DFT results

| Formula | Space group | Case | Method | Remark | Result |
|---|---|---|---|---|---|
| cubic RuAl | Pm-3m | under [111] uniaxial compressive stress | RPBE | past the first instability in r2SCAN | compressive true stress σ_true at 12% compressive strain 64.6 GPa; compressive true stress σ_true at 14% compressive strain 82.3 GPa; compressive true stress σ_true at 16% compressive strain 102.3 GPa; compressive true stress σ_true at 18% compressive strain 124.5 GPa; compressive true stress σ_true at 20% compressive strain 149.7 GPa; compressive true stress σ_true at 22% compressive strain 179.1 GPa |
| CH3C(C)O + O → CH2C(C)O + OH reaction with all species adsorbed on Mo(110) | - | - | RPBE//rev-vdW-DF2 | not checked against measurements | ΔrE for separately adsorbed species 1.06 eV |
| amorphous In-Ga-Zn-O (In:Ga:Zn = 5:1:6) | - | O atom (neighbours Zn at 1.91 Å (which has 4 O), Zn at 1.98 Å (4 O), In at 2.10 Å (4 O); 1.74 Å from the defect) at an O vacancy (charge +2; the missing O was bonded to 2 In and 2 Zn; nearest metals In at 2.2 Å, Zn at 2.2 Å, Zn at 2.2 Å, In at 2.3 Å and Zn at 3.6 Å), convolved with a 1 eV broadening function, energies calibrated on the observed peak of ZnO | r²SCAN with a full core hole | not checked against measurements; a learned potential made the glass; includes a lasting rearrangement of the glass | O K-edge absorption cross section at the 1st of 4 peaks 0.97 Mb; O K-edge absorption cross section at the 2nd of 4 peaks 0.52 Mb; σ_abs at the 3rd of 4 O K-edge peaks 0.48 Mb; O K-edge NEXAFS peak height (absolute cross section, 4th of 4 peaks) 0.49 Mb |
| a-SiO2 (4.1 OH/nm²) | - | reaction O-H* + Ru(dmpd)2 → O-Ru(dmpd)* + Hdmpd (Ru(dmpd)2 = bis(2,4-dimethylpentadienyl)ruthenium) at a full inhibitor layer of acetic acid (bound by AcOH + OH* → C2H3O2* + H2O; 3.4 per nm²), less one molecule per cell,, in-plane cell area 1.45 nm² | r²SCAN+rVV10 | not checked against measurements; a lower path may exist; a spectator ligand has slipped on or left its metal; an unconfirmed saddle; one patch of a glass that a learned potential made; the slab has a lower form | ΔETS (vs. separated reactants) 1.30 eV; activation energy Ea referenced to the adsorbed state 2.08 eV; transition-state destabilization by the inhibitor (positive if raised), inhibited minus uninhibited surface at their respective best sites 1.20 eV |
| PtAl | P213 | free-standing 1.5 nm diameter [110] nanowire, 84 atoms per repeat, as Al42Pt42 | DFT (r2SCAN) | not checked against measurements; magnetic here, unlike the bulk, perhaps spuriously | formation energy per atom relative to the parent bulk crystal at 0 K 0.490 eV atom⁻¹; effective surface energy γ_eff at 0 K (excess energy per nominal area) 2.03 J m⁻² |
| clean α-Al2O3(0001) | - | C atom (in C5HF6O2; bonded to 3 F and C; one of 2 alike) of reacted hexafluoroacetylacetone (enol) (split into C5HF6O2 (on Al) and H (on O)), surface coverage 0.73 nm⁻² | r²SCAN on r²SCAN+rVV10 geometries | other products may be lower; less sure, as electrons probably drifted into a level that the hole pulls down | Bader charge of C with the core hole (hole charge included) 0.92 e; adsorbate's uptake of Bader electrons in response to core ionisation (overstates the charge transfer) 0.10 |
| cyclo[CH2CH2CHCHCH]* on Si-terminated RhSi(011) (MnP structure, b < a < c) | - | - | rev-vdW-DF2 | - | sum of net atomic Bader charges over the adsorbate -1.25 e; adsorption-induced work function shift Δφ for a surface area of 1.58 nm² per adsorbate -0.29 eV; highest unscaled harmonic adsorbate frequency ω_max 2996 cm^-1 |
| gas-phase reaction TiCp(OMe)3 + NH3 → TiCp(NH2)(OMe)2 + MeOH | - | - | CCSD(T)//PBE0-D3(BJ) | not checked against measurements; the barrier from the reactants' complex may be much higher | single-step enthalpy barrier at 298 K from separated reactants 62.8 kJ/mol |
| an O vacancy near the interface of amorphous HfO2 on amorphous InGa3Zn2O8 | - | 1.4 Å into the amorphous InGa3Zn2O8 from interface 1, total charge +2, reaction: H in the O vacancy + H on a nearby anion → the vacancy + H2 | DFT (r2SCAN) | one path at one site in one model; only H's modes are counted; not checked against measurements | change in forward barrier height due to zero-point energy, for hydrogen -0.134 eV; change in forward barrier height due to zero-point energy, deuterated -0.095 eV; ΔZPE‡_rev (H) -0.055 eV; ΔZPE of the reverse barrier with deuterium -0.039 eV; reaction ZPE change, products minus reactants, with ¹H -0.078 eV; ΔZPE of reaction for D -0.055 eV |
| gas-phase dissociative electron attachment e⁻ + AlMe2(NHtBu) → AlMe(NHtBu) + CH3⁻ | - | - | ωB97M-V//ωB97X-D3(BJ) | not checked against measurements | Eth (thermochemical, 0 K) 3.63 eV |
| ZnEt2 adsorbed on W(110), with half a layer of O in threefold hollows (2×1) | - | coverage 0.88 per nm², reacted: split into ZnC2H5 (on W) and C2H5 (on W), 1 Zn-C bond opened | rev-vdW-DF2 | not checked against measurements; other products may be lower | adsorption energy of the reacted state relative to the gas-phase molecule (negative if exothermic) -1.82 eV |
| reaction Co(tmeda)Cl2* + H* → Co(tmeda)Cl* + HCl* on Al/Co-terminated CoAl(110) | - | tmeda: tetramethylethylenediamine | rev-vdW-DF2 | this method puts whole depositions too far uphill | ΔrE for separately adsorbed species 1.06 eV |
| OH-terminated 4H-SiC(0001) (one OH per surface Si atom) | - | reaction O-H* + MoOCl4 → O-MoOCl3* + HCl, in-plane cell area 0.98 nm² | r²SCAN+rVV10 | on the hexagonally stacked one of this polytype's two terraces | final-state (FS) bond length of the new Mo–O bond 1.90 Å |
| CH4 adsorbed on the hydroxylated monoclinic ZrO2 (-111) surface (4.5 bridging OH/nm²) | - | adsorbed as the whole molecule, 0.75 per square nanometre | RPA+rSE@PBEsol//r²SCAN+rVV10 | not checked against measurements | energy of adsorption, negative when adsorption is favorable -0.26 eV |
| interstitial O in loosely packed, low-density amorphous InGaZnO4 (5.24 g/cm³) | - | at a site where it rests at charge 0 as a peroxide ion, with O bonded to Ga at 1.93 Å, Zn at 2.25 Å, In at 2.48 Å, and O bonded to Zn at 2.11 Å, In at 2.15 Å, Zn at 2.38 Å, Fermi level at the conduction band minimum, against ½O2 | DD-PBE0 | a learned potential made the glass; not checked against measurements, and a related check on crystals missed; one site in one model | formation energy of the defect in the 0 charge state 0.71 eV; formation energy of the defect in the -2 charge state -2.65 eV |
| GaAs | - | interstitial H atom adjacent to a vacant As site, charge -1, spin 1/2, about C1 symmetry, nucleus: Ga with 4 As at 2.45 to 2.46 Å, 4.14 Å from the atom with the most spin | r²SCAN on HSE06 geometries | this charge is never the stable one | integrated spin magnetization in the atom's Voronoi volume 0.028 electrons |
| a 3-atom Ir cluster on bare NiSi(010), in the setting Pnma, whose b is the shortest axis | - | lowest form found, including any reaction with the surface | r²SCAN+rVV10 | may include a change of the surface itself; it reacts with the surface, and a lower structure may well be missing; the thin slab distorts; the surface is metastable, as it has a lower form | shortest Ir-Ir bond length in the cluster 2.83 Å; nearest-neighbour distance to surface Si 2.29 Å; Q_Bader of the cluster -4.17 e; cluster net spin magnetic moment from Hirshfeld analysis 0.3 Bohr magnetons; cluster adhesion energy referenced to the unrelaxed gas-phase cluster in its supported shape (positive means bound) 20.55 eV |
| SiHCl* dissociation to SiH* + Cl* on Ni-terminated δ-Ni2Si(100) (cell axes ordered b < a < c) | - | - | harmonic transition-state theory on rev-vdW-DF2 | this method missed its lab check on barriers | log₁₀ of the forward rate constant kf (s⁻¹) at 200 °C 10.0; log₁₀ of the forward rate constant kf (s⁻¹) at 300 °C 10.4; log₁₀ of the forward rate constant kf (s⁻¹) at 400 °C 10.8; log10 kb (s⁻¹ per site, unit coverages) at 300 °C 10.2 |
| isolated neutral Na–I atom pair | - | lowest-energy state found, zero impact parameter, as a function of c.m. collision energy | scalar-relativistic MP2 | not checked against measurements | r_min at 1 eV 1.900 Å; r_min at 3 eV 1.800 Å; r_min at 10 eV 1.583 Å; r_min at 30 eV 1.297 Å; r_min at 100 eV 1.000 Å; r_min at 300 eV 0.766 Å |
| a free-standing (001) film of 2 cation layers cut from monoclinic (P21/c) HfO2 | - | with 2 H2O taken up on each face per 26 Å² cell | HSE06 on r²SCAN+rVV10 geometries | not checked against measurements; sensitive to the arrangement of H | magnitude of the vacuum-level step across the film 0.00 eV; Δ(E_vac − E_VBM) relative to the bare film (bulk VBM, mean of the two faces) -1.14 eV |
| gaseous Zr(SiH3)3 | - | name: tris(silyl)zirconium | ωB97M-V//ωB97X-D3(BJ) | not checked against measurements | adiabatic ionization energy (rearranged cation) 5.66 eV |
| beta-Si3N4 | P63/m | interstitial Au, charge 0, spin 1/2, about C3h symmetry, nucleus: N with 3 Si at 1.74 to 1.75 Å, 2.88 Å from the atom with the most spin, mean of 6 alike | r²SCAN on HSE06 geometries | in a test radical the isotropic part was over 25% off the all-electron value | isotropic hyperfine parameter A_iso of ¹⁴N 5.52 MHz; nitrogen-14 anisotropic hyperfine parameter (A∥ − a)/2 1.54 MHz |
| adsorbate-free m-HfO2(-111) | - | reaction Hf(acac)* + Hacac(g) → Hf(acac)2* + H* (on O) at a top Hf atom (originally bonded to 6 O), 1.31 nm² slab cell | rev-vdW-DF2//r²SCAN+rVV10 | not checked against measurements; a state may be metastable; crowded by its periodic images | ΔE of ligand uptake -1.90 eV |
| FeOBr → FeBr + O (gas phase) | - | - | r²SCAN-D4//ωB97X-D3(BJ) | not checked against measurements; a ground state's spin is unsure | BDE at 0 K 5.11 eV |
| organosilica glass (SiCOH) with Si:CH3 = 3:1 (model composition Si30C10O55H30) | - | one H2O molecule, transition state with closest guest–host pair H···O at 1.95 Å, in one cell's bottleneck centred 0.85 Å from the nearest atom of the glass without the guest | r²SCAN+rVV10 | the glass is a bond-switching model; a lower path may be missing | 7th highest harmonic normal-mode frequency of the gas species with the glass network fixed 150 cm^-1; 8th highest harmonic normal-mode frequency of the gas species with the glass network fixed 100 cm^-1 |
| beta-Ga2O3 | C2/m | interstitial O adjacent to Ge incorporated on the Ga sublattice, charge +1, on the Ga site with 6 O at 1.94 to 2.08 Å and the O site with 3 Ga at 1.84 to 1.94 Å, atom: Ge with 6 O at 1.85 to 1.98 Å, part of the defect | PBEsol ΔSCF on r²SCAN geometries | such values missed their lab check | Ge 2p binding energy minus that of germanium substituting for gallium in charge state +1 -0.24 eV |
| the reaction AlHI2* → AlI2* + H* on Al-terminated Al3Ta(110) | - | - | harmonic transition-state theory on r²SCAN+rVV10//rev-vdW-DF2 | the same calculation in rev-vdW-DF2 missed its lab check on barriers | log₁₀ of the forward rate constant kf (s⁻¹) at 200 °C 5.7; log₁₀ of the forward rate constant kf (s⁻¹) at 300 °C 7.1; log₁₀ of the forward rate constant kf (s⁻¹) at 400 °C 8.2; log10 of the reaction probability per gas-surface collision at 300 °C 0.0 |
| P42/nmc tetragonal Hf0.5Zr0.5O2, Sc on 12.5% of cation sites, compensating O vacancies on 3.12% of O sites | - | epitaxially strained to the (111) plane of the polar phase at -2% biaxial strain, in its own lowest-energy orientation, single Hf14Zr14Sc4O62 SQS | DFT (PBEsol) | not checked against measurements | shortest lattice parameter of the pseudocubic cell 5.044 Å; second-longest pseudocubic lattice parameter 5.047 Å; maximum pseudocubic lattice parameter 5.116 Å |
| Zn at the Σ3 (112)[1-10] symmetric tilt grain boundary in fcc Cu | - | 1.6 solute atoms per nm² | DFT (PBEsol) | the same calculation in r2SCAN missed its lab check | solute segregation energy from its most stable site in bulk Cu to the most favourable segregation site (negative for exothermic segregation) -0.07 eV |
| Si0.5Ge0.5(100)-(2×1), with one F on each dimer atom | - | etch step (*Ge)SiF3 + F2(g) → *GeF + SiF4(g) (F2 breaking the last Si-Ge back bond; once the site has reacted with 2 F2), at a site where one Si atom starts bonded to F at 1.56, F at 1.59, F at 1.59, Ge at 2.36 Å, 1.22 nm² cell | HSE06-D3(BJ)//r²SCAN+rVV10 | not checked against measurements; one random arrangement of the alloy | E_rxn, isolated reactants to isolated products -6.68 eV |
| O(2×2)/Ru(0001) surface with hcp-site O at 1/4 ML coverage | - | N atom (bonded to H, C and N; donating an H bond to O) of intact adsorbed 1,2,4-triazole, surface coverage 0.99 nm⁻² | r²SCAN on r²SCAN+rVV10 geometries | - | Bader effective charge of nitrogen in the ground state -0.92 e; Bader charge of N with the core hole (hole charge included) -0.97 e; adsorbate's uptake of Bader electrons in response to core ionisation (overstates the charge transfer) 0.59 |
| hexagonal Ti5Si3 | - | single-crystalline, specularity parameter p = 0, average over crystal orientations | r²SCAN + a Boltzmann size-effect model | not checked against measurements; its bulk resistivity comes from a calculation that missed its lab check | 295 K resistivity of a square nanowire, 5 nm × 5 nm cross-section 96.3 μΩ-cm; 295 K resistivity of a square nanowire, 10 nm × 10 nm cross-section 72.3 μΩ-cm; 295 K resistivity of a square nanowire, 20 nm × 20 nm cross-section 60.8 μΩ-cm; 295 K resistivity of a square nanowire, 50 nm × 50 nm cross-section 54.4 μΩ-cm |